Computed values

Q: What does r2SCAN meta-GGA give for one fluorine atom introduced into the amorphous Ti42C17N41 structure (one structural model, bottleneck (highest saddle) of the easiest percolating pathway, distances to Ti: 1.99, 2.03, 2.50 Å) (remark: a learned potential made the glass; no mode is imaginary here, as the unstable one also moves the host)?
A: The vibrational frequency of F in the fixed host (lowest of three modes) is 279 cm⁻¹, the vibrational frequency of F in the fixed host (middle of three modes) is 371 cm⁻¹ and the vibrational frequency of F in the fixed host (highest of three modes) is 409 cm⁻¹.

Task: estimate the r2SCAN meta-GGA result for an O atom (bonded to 1 Ga and 2 Zn; 3.07 Å from the defect) at an O vacancy (charge 0; the missing O was bonded to 2 Ga and 1 Zn; nearest metals Ga at 1.5 Å, Ga at 1.6 Å, Zn at 1.6 Å, Zn at 3.7 Å and Ga at 3.8 Å) in amorphous Ga-Zn oxide (Ga:Zn = 2:1) (remark: such values missed their lab check; a learned potential made the glass; the sign means little, as η is near 1).
Answer: quadrupole coupling C_Q of ¹⁷O 3.76 MHz and field-gradient asymmetry η 0.92

Task: estimate the r²SCAN ΔSCF on HSE06 geometries result for a Si atom (bonded to 4 C at 1.88 to 1.91 Å; 4.5 Å from the defect's centre; 6.8 Å into the 4H-SiC from the interface) at interstitial H (charge +1; 4.8 Å into the 4H-SiC from the interface) in a stack of SiO2/4H-SiC(11-20) structure after nitridation (remark: atoms' shifts narrowly missed their lab check; one small model of the interface; the frozen core made Si's shifts 12% too large in test molecules).
Answer: core-level Si 2p binding-energy shift (relative to the mean line inside the 4H-SiC without the defect) 0.40 eV

Q: What does rev-vdW-DF2 give for Al(CH3)3Cl adsorbate on Al/Cu-terminated θ-phase CuAl2(101) (remark: this method missed its lab check)?
A: The formation energy (against Al(s), CH4(g), HCl(g) and H2(g)) is -0.10 eV.

Q: What does LAK on r²SCAN geometries give for a Ga atom (bonded to 5 O; 3.47 Å from the defect) at an O vacancy holding two H (charge +2; as one H on metal and a hydroxyl; the missing O was bonded to 3 Ga; nearest metals Ga at 1.8 Å, Ga at 2.0 Å, Ga at 2.2 Å, Ga at 3.1 Å and Zn at 3.6 Å) in amorphous Ga-Zn oxide (Ga:Zn = 5:1) (remark: such values missed their lab check; a learned potential made the glass; the sign means little, as η is near 1)?
A: The quadrupole coupling C_Q of ⁷¹Ga is -9.1 MHz.

Q: What does r²SCAN+rVV10 on rev-vdW-DF2 geometries give for an ordered monolayer of the amine C8H19N (R-NH2 → RNH2*, R = octyl) on bare Ni(111) surface (3.85 molecules per square nanometre, with 1 in the computational cell) (remark: not checked against measurements)?
A: The reaction energy per molecule (from the uncoated surface and the gas, negative if favourable) is -1.61 eV and the work function of the uncoated surface is 5.03 eV.

Q: What does LAK + Landauer transport give for zinc at the symmetric [-111] tilt boundary Σ13 (431) of bcc molybdenum (Mo-site substitution, solute areal density 0.99 nm⁻²) (remark: the same calculation in r2SCAN missed its lab check on pure metals' clean boundaries; may not be converged)?
A: The specific resistance added to the clean boundary's is 0.069 fΩ m², the specific resistance is 0.932 fΩ m², the mean electron reflection probability is 51.5 % and the Landauer conductance per area is 0.5529 ×10¹⁵ S/m².

Q: What does r²SCAN ΔSCF give for an In atom (with a share of the trapped electrons; neighbours O at 2.12, 2.14 and 2.16 Å; nearest metal Ga at 2.74 Å; 1.78 Å from the defect) at an O vacancy (charge 0; the missing O was bonded to 2 In and 1 Ga; nearest metals In at 1.8 Å, Ga at 1.8 Å, In at 2.5 Å, Ga at 3.6 Å and Ga at 3.6 Å) in amorphous In-Ga oxide (In:Ga = 1:2) (remark: not checked against measurements; a learned potential made the glass)?
A: The core-level In 3d binding-energy shift (relative to its element's mean in the defect-free film) is 0.03 eV.

Task: estimate the CCSD(T)//ωB97X-D3(BJ) result for the gas-phase dissociative ionization e⁻ + IrCp(PH3) → Ir(PH3) + Cp⁺ + 2 e⁻ (remark: not checked against measurements).
Answer: thermochemical threshold energy at 0 K 11.65 eV

Q: What does RPBE//r²SCAN+rVV10 give for the reaction Al* + F* + SiH4(g) → AlH* + SiH3F(g) at a top Al atom (originally bonded to 6 F) on 6-fold site of α-AlF3(01-12) (periodic surface cell, 1.92 nm² in area) (remark: not checked against measurements)?
A: The reaction energy of the ligand's uptake is 0.69 eV.

Task: estimate the r²SCAN on HSE06 geometries result for a defect pair of a substitutional Ga impurity at the Si site and interstitial K (Ga_Si–K_i) in alpha-quartz silica (P3_221) (charge +1, spin 1/2, about C1 symmetry, nucleus: Si with 4 O at 1.59 to 1.63 Å, 3.89 Å from the atom with the most spin) (remark: HSE06, which gave the structure, may spread the hole too far).
Answer: net spin on the atom (in its Voronoi cell) 0.000 electrons

Q: What does HSE06 hybrid DFT give for oxygen vacancy in amorphous indium–tin–zinc oxide (In:Sn:Zn atomic ratio 4:1:1) (averaged over 4 sites having 4 In about the O site, Fermi energy at the conduction band edge, with respect to ½O2) (remark: a learned potential made the glass; not checked against measurements)?
A: The formation energy (charge +2) is 2.33 eV.

Task: estimate the HSE06 hybrid DFT result for a defect pair of a substitutional Be impurity at the Ga site and the As vacancy (Be_Ga–V_As) in zinc-blende gallium arsenide (overall spin moment 0 μB when the defect charge is 0, 1 μB when it is -1, metastable arrangement when it is 0) (remark: one charge is never the lowest (negative U); such values missed their lab check).
Answer: relaxation energy (charge 0, from the geometry of charge -1) 0.38 eV and relaxation energy (charge -1, from the geometry of charge 0) 0.49 eV

Task: estimate the PBE0-D3(BJ)/SMD//B3LYP-D4 result for hydrolysis of the Al–N bond in the AlN cluster model AlF2(H2O)-NHAl(OH)2(H2O) by H2O in aqueous solution (hydrolytic cleavage in neat water with 3 additional explicit waters) (remark: this method missed its lab check; includes the metal's uptake of water; the metal may hold too few waters; forms with a further bridge, which can be much lower, were left out).
Answer: Gibbs energy of the reactant complex relative to the separated reactants (25 °C) -13.7 kJ/mol, Gibbs energy of the transition state relative to the separated reactants (Al-N breaks, 25 °C) 35.2 kJ/mol and Gibbs energy of the product complex relative to the separated reactants (25 °C) -44.5 kJ/mol

Q: What does r²SCAN+rVV10 give for ferroelectric orthorhombic (Pca2_1) Hf0.5Zr0.5O2(111) sandwiched between short-circuited Pt(111) electrodes (6 cation planes thick, ordered alloy, fcc Pt strained to fit the film, abrupt single-domain model, polarization counted from cubic fluorite, with 1/2 O removed for each outermost cation at its top interface, polarized away from the top interface) (remark: not checked against measurements; an electrode reconstructed in the reference capacitor; includes any change in the interface's reconstruction)?
A: The energy change from the stoichiometric interface (relative to O2 at 0 K, uncorrected) is 2.71 eV per O removed.

Q: What does r2SCAN meta-GGA give for a pair of carbon and hydrogen interstitials in hexagonal Ru (ruthenium) (P6_3/mmc) (96-site cell, pair separation 4.26 Å, no common host neighbours, C with 6 and H with 6 Ru neighbours) (remark: not checked against measurements)?
A: The binding energy (positive if they attract) is 0.013 eV.

Q: What does one-shot HSE06 on r²SCAN+rVV10 orbitals and geometries give for a polar o-phase (Pca21) HfO2 (010) film with 6 layers of metal ions and vacuum on both sides (polar axis c, 2×1 cell, bare, doped with 1 La for Hf and 1 interstitial H per 53 Å² cell, dopants in the second cation layer at the face with the higher vacuum level before doping) (remark: not checked against measurements; the k-mesh can miss a band edge)?
A: The ionisation energy (face with the higher vacuum level before doping) is 8.89 eV, the ionisation energy (face with the lower vacuum level before doping) is 8.88 eV, the electron affinity (face with the higher vacuum level before doping) is 3.31 eV, the electron affinity (face with the lower vacuum level before doping) is 3.30 eV and the theoretical band gap (counting any surface states) is 5.6 eV.

Q: What does DFT (PBEsol) give for (01-12) cleavage of hexagonal Co (cobalt) (P6_3/mmc) (interlayer spacing 0.97 Å at the cleavage plane)?
A: The density of broken bonds is 69.9 per nm² and the longitudinal elastic stiffness along the plane's normal is 403 GPa.

Q: What does DD-r²SCAN give for Si on C's site in 3C-SiC (F-43m) (net spin 1 μB at charge +1 and 0 μB at charge 0)?
A: The transition level above valence band (+1/0) is 0.47 eV and the transition level below conduction band (+1/0) is 2.14 eV.

Task: estimate the rev-vdW-DF2//r²SCAN+rVV10 result for the removal of one surface atom as InBr(g) on InP(110) slab, initially bare, with Br surface coverage of 2.7 atoms per square nanometre (periodic surface cell, 1.47 nm² in area) (remark: not checked against measurements; a rebuilt layer, which a real surface needn't reach; an upper bound).
Answer: removal energy (at the easiest site found, with any ligands taken from the surface) 2.07 eV

Task: estimate the DFT (PBEsol) result for Sr5Ti4O13 in the Ruddlesden-Popper structure with 2 substitutional Ca on the Sr sublattice per 2-formula-unit cell (lowest arrangement found, stress-free, space group Cc, the ideal Ruddlesden-Popper cell's axes a ≤ b, single domain at 0 K and fixed strain) (remark: the same calculation in r2SCAN+rVV10 missed its lab check; a very soft mode makes the permittivity uncertain along one axis; functionals disagree over twofold along one direction; the cell is polar, so this may be a frozen ferroelectric's response).
Answer: lowest principal static permittivity 50.7, middle principal static permittivity 420 and highest principal static permittivity 640

Q: What does r²SCAN+rVV10 give for the reaction Pb(NMe2)* + F* + HNMe2(g) → Pb(NMe2)2* + HF(g) at a top Pb atom (originally bonded to 7 F) on β-PbF2 (111) surface (periodic surface cell, 1.35 nm² in area) (remark: not checked against measurements; may include a rearrangement of the surface)?
A: The reaction energy of the ligand's uptake is 1.24 eV.

Task: estimate the LAK on r²SCAN geometries result for BP (space group F-43m) doped with 6.7×10²⁰ cm⁻³ C occupying 1.56% of the P sublattice (neutral dopants in a periodic supercell, undoped r2SCAN lattice parameters, without SOC) (remark: the same calculation in HSE06 missed its lab check).
Answer: optical effective mass of the holes 0.402 m_e and unscreened plasma energy 1.51 eV

Task: estimate the r²SCAN on r²SCAN+rVV10 geometries result for the reaction In-O + NH3 → In-NH2 + H-O of one molecule with one In-O bond in In2O3 in the amorphous state (for one 2.16 Å bond chosen as representative, with 6 O around the In under attack and 4 In around the leaving O, at 100°, 110° and 127° to the bond) (remark: the same calculation in r2SCAN+rVV10 missed its lab check on reaction energies; a learned potential made the glass; other bonds change too; the search is unsure in glasses with a metal).
Answer: reaction energy (from the free gas and the empty glass, negative if favourable) 2.22 eV